DFT results

Formula & Case & Functional & Br 4p share of the orbital emptied by vertical ionization [%] & Root-mean-square radius of the orbital emptied by vertical ionization [Å] \\
\hline
gaseous InBr3(NHMe2) & name: tribromo(dimethylamine)indium & ωB97M-V//ωB97X-D3(BJ) & 99 & 1.9 \\